Computed values

According to r2SCAN+rVV10, cubic TaC(100) on an orthorhombic Rb2S3(110) substrate has a shortest interatomic distance across the interface of 2.65 Å and a potential step due to the interface dipole of 1.23 eV. At the r2SCAN+rVV10 level, Fm-3m Pt(111) on I4122 CdAs2(110) shows a shortest interatomic distance across the interface of 2.38 Å and a potential step due to the interface dipole of 0.911 eV. According to r2SCAN+rVV10, Fd-3m ZrW2(110) on Fm-3m Cu(110), fit 4 has a work of separation of 4.16 J/m^2, a shortest interatomic distance across the interface of 2.42 Å and a work function of ZrW2 minus that of Cu of -0.811 eV. According to r2SCAN+rVV10, a TiN(001)/V-ended V2AlC(0001) (211 MAX structure) stack has a work of separation of 3.11 J/m^2, an adhesion energy W_ad (capped at twice the metal's surface energy) of 3.11 J/m^2, a Young contact angle θ_Y of 41.7 deg and an equilibrium interface separation d_eq of 2.02 Å. At the r2SCAN+rVV10 with HSE06 band edges level, monoclinic LuTaO4(010) covered by cubic CoSi2(110) (remark: this method failed a lab check: a barrier's change between two metals on one substrate) shows an n-type barrier height of 0.862 eV and a p-type barrier height of 4.85 eV. According to r2SCAN+rVV10 with HSE06 band edges, monolayer HgI2 stacked on monolayer WSe2 (remark: this method failed a lab check: barrier for holes) has a valence band offset (WSe2 relative to HgI2) of 1.19 eV. According to r2SCAN+rVV10 with HSE06 band edges, monoclinic Ta2O5(100) covered by TiSi2(001) [Fddd] (remark: this method failed a lab check: a barrier's change between two metals on one substrate) has an n-type barrier height of 0.714 eV and a p-type barrier height of 3.97 eV. At the r2SCAN+rVV10 level, monoclinic Hf2Te(001) on a tetragonal Sr3Ti2O7(001) substrate shows a shortest interatomic distance across the interface of 1.90 Å and a potential step due to the interface dipole of 2.26 eV. At the r2SCAN+rVV10 level, W(110) on BaO(110) (rock salt structure) shows an equilibrium interface separation d_eq of 2.26 Å. According to a dielectric-dependent hybrid + SOC, K0.5Ag0.5TaO3/SrSnO3 on CaSnO3(001) has a valence band offset (K0.5Ag0.5TaO3 relative to SrSnO3) of 0.778 eV, a calculated E_g(K0.5Ag0.5TaO3) of 3.59 eV and a calculated E_g(SrSnO3) of 4.52 eV. At the r2SCAN+rVV10 with HSE06 band edges level, olivine-type BeAl2O4(100) covered by cubic NbC(100), coincidence cell 2 (remark: this method failed a lab check: a barrier's change between two metals on one substrate) shows an n-type barrier height of 4.97 eV and a p-type barrier height of 3.43 eV. At the r2SCAN+rVV10 with HSE06 band edges level, the orthorhombic PtO2(010)/cubic GaP(110) heterojunction shows a valence band offset (PtO2 relative to GaP) of -0.492 eV and a conduction band offset (PtO2 relative to GaP) of -0.591 eV. At the r2SCAN+rVV10 level, rhombohedral Bi(0001) on a cubic LaN(100) substrate (remark: this method failed a lab check: work of separation) shows a work of separation of 0.548 J/m^2. At the r2SCAN+rVV10 level, a Rh(001)/SrO(001) (rock salt structure) stack shows an equilibrium interface separation d_eq of 2.40 Å. According to r2SCAN+rVV10, hexagonal Ti5Si3(0001) on a hexagonal InN(0001)A substrate has a shortest interatomic distance across the interface of 1.92 Å and a potential step due to the interface dipole of -0.165 eV. At the r2SCAN+rVV10 with HSE06 band edges level, the tetragonal PbClF(001)/cubic Ge(100) heterojunction shows a valence band offset (PbClF relative to Ge) of -2.83 eV and a conduction band offset (PbClF relative to Ge) of 0.787 eV.